Calculated properties

With DD-r²SCAN, we obtain for the Ca-H pair (Ca_Ga–H_i) in β-Ga2O3 (at the Ga site with 6 O neighbors (average distance 2.00 Å), spin moment 1 μB in the +1 charge state and 0 μB in the 0 charge state) (remark: the host also self-traps holes; such values missed their lab check) an E_abs for hole photoemission to the valence band from q = +1 (vertical) of 2.72 eV.

With DFT-HSE06, we obtain for a Pd dopant on a Sn site (Pd_Sn) in cassiterite (SnO2) (overall spin moment 0 μB when the defect charge is 0, 1 μB when it is -1) (remark: such energies were too low in their lab check) an E_opt (vertical), electron photoionization to the conduction band from charge -1 of 1.13 eV and a vertical optical emission energy, defect to valence band, charge -1 before capture of 1.73 eV.

Calculations on a vacant O site (Va_O) in bixbyite Sc2O3 (overall spin moment 0 μB when the defect charge is 0, 1 μB when it is -1) with DD-r²SCAN (remark: such values missed their lab check) yield an E_opt (vertical), electron photoionization to the conduction band from charge -1 of 1.54 eV and a vertical optical emission energy, defect to valence band, charge -1 before capture of 5.17 eV.

With DD-r²SCAN, we obtain for O on N's site next to interstitial O in beta-Si3N4 (space group P63/m) (on the N site with 3 Si neighbours at a mean 1.74 Å, net spin 1 μB at charge -2 and 0 μB at charge -3) (remark: one charge is never the lowest (negative U); such values missed their lab check) an E_opt (vertical), electron photoionization to the conduction band from charge -3 of 3.59 eV and a vertical optical emission energy, defect to valence band, charge -3 before capture of 3.36 eV.

Calculations on the Al-vacancy pair (Al_Si–Va_C) in 4H-SiC (hexagonal (h) Si site and quasicubic (k) C site, spin moment 0 μB (q = -1) and 1 μB (q = -2), metastable at q = -1) with DFT-HSE06 (remark: the spin is unsure; a lower electronic state was found; such energies were too low in their lab check) yield an E_opt (vertical), electron photoionization to the conduction band from charge -2 of 0.66 eV and a vertical optical emission energy, defect to valence band, charge -2 before capture of 2.48 eV.

With DFT-HSE06, we obtain for the S-Li pair (S_O–Li_i) in α-quartz SiO2 (space group P3221) (overall spin moment 0 μB when the defect charge is +1, 1 μB when it is 0) (remark: a lower electronic state was found; one charge is never the lowest (negative U); the pair isn't bound at some charges; such energies were too low in their lab check) an E_opt (vertical), electron photoionization to the conduction band from charge 0 of 5.67 eV and a vertical optical emission energy, defect to valence band, charge 0 before capture of 2.16 eV.

With DFT-HSE06, we obtain for an Os dopant on a Ti site (Os_Ti) in rutile TiO2 (space group P42/mnm) (overall spin moment 0 μB when the defect charge is +4, 1 μB when it is +3) (remark: an unsure charge correction; depends on the cell's size; the host also self-traps holes; such energies were too low in their lab check) an E_abs for hole photoemission to the valence band from q = +4 (vertical) of 1.53 eV.

With HISS, we obtain for the Ga-O pair (Ga_Zn–O_i) in InGaZnO4 (space group P2/m) (ordered cations, spin moment of 1 μB in the 0 charge state and 0 μB in the -1 charge state) (remark: one charge is never the lowest (negative U); such values missed their lab check) an E_opt (vertical), electron photoionization to the conduction band from charge -1 of 3.34 eV and a vertical optical emission energy, defect to valence band, charge -1 before capture of 0.71 eV.

With DFT-HSE06, we obtain for a vacant O site (Va_O) in ceria (CeO2) (space group Fm-3m) (overall spin moment 0 μB when the defect charge is +2, 1 μB when it is +1) (remark: such energies were too low in their lab check) an E_opt (vertical), electron photoionization to the conduction band from charge +1 of 1.54 eV, a vertical optical emission energy, defect to valence band, charge +1 before capture of 2.09 eV and an E_abs for hole photoemission to the valence band from q = +2 (vertical) of 3.60 eV.

Calculations on N on O's site next to a vacancy of Zn in wurtzite ZnO (space group P63mc) (net spin 0 μB at charge +3 and 1 μB at charge +2, in a metastable form at charge +2) with DD-r²SCAN (remark: it has rearranged away from the named sites; the same atoms are lower as another defect; one charge is never the lowest (negative U); such values missed their lab check) yield an E_opt (vertical), electron photoionization to the conduction band from charge +2 of 3.19 eV and a vertical optical emission energy, defect to valence band, charge +2 before capture of 0.16 eV.

With DFT-r2SCAN, we obtain for Y on Zr's site next to interstitial H in HfZrO4 (space group Pc) (net spin 1 μB at charge -1 and 0 μB at charge -2, in a metastable form at charge -2) (remark: one charge is never the lowest (negative U); such energies were too low in their lab check) an E_opt (vertical), electron photoionization to the conduction band from charge -2 of 4.20 eV.

With HISS, we obtain for Al on C's site next to interstitial H in C (space group Fd-3m) (net spin 0 μB at charge 0 and 1 μB at charge -1) (remark: the pair isn't bound at some charges; such values missed their lab check) an E_opt (vertical), electron photoionization to the conduction band from charge -1 of 3.20 eV and a vertical optical emission energy, defect to valence band, charge -1 before capture of 2.82 eV.